Computed values

Task: estimate the r2SCAN result for rhombohedral Ga3YGe [R3m] (no spin).
Answer: density 5.66 g/cc, cohesive energy 3.66 eV per atom and DOS(E_F) 0.441 per eV per atom

Q: What does r2SCAN give for LiSr6Ca4Cr6O26 [P-3]?
A: The density is 3.84 g/cc, the formation energy ΔE_cp relative to the most competing phases is 46 meV/atom, the cohesive energy is 5.35 eV per atom and the DOS(E_F) is 0.36 per eV per atom.

Q: What does r2SCAN give for Tm5ZrMnCo9Si2 [R3m] (no spin)?
A: The density is 10.22 g/cc and the DOS(E_F) is 0.721 per eV per atom.

Task: estimate the r2SCAN result for Ti2MnIn [Fm-3m].
Answer: density 6.35 g/cc, formation energy ΔE_cp relative to the most competing phases 188 meV/atom, cohesive energy 3.82 eV per atom and DOS(E_F) 1.65 per eV per atom

Task: estimate the r²SCAN+rVV10 result for rhombohedral Cu2Ge2Te3 [R-3m].
Answer: density 6.76 g/cc, formation energy ΔE_cp relative to the most competing phases 114 meV/atom and cohesive energy 3.40 eV per atom

Task: estimate the r²SCAN+rVV10 result for monoclinic Bi2PoTe2 [C2/m].
Answer: density 8.24 g/cc, formation energy ΔE_cp relative to the most competing phases -1 meV/atom and cohesive energy 2.75 eV per atom

Q: What does r²SCAN+rVV10 give for TiSnWO7 [P21/c]?
A: The density is 6.71 g/cc, the formation energy ΔE_cp relative to the most competing phases is 51 meV/atom and the cohesive energy is 6.15 eV per atom.

Q: What does r²SCAN+rVV10 give for orthorhombic TaCrScO7 [Fdd2]?
A: The density is 4.91 g/cc, the formation energy ΔE_cp relative to the most competing phases is 60 meV/atom and the cohesive energy is 6.36 eV per atom.